DFT results

Compound & Symmetry & Theory & net magnetic moment μ [μB per atom] \\
\hline
Y6FeSn2 & P-62m & r2SCAN & 0.12 \\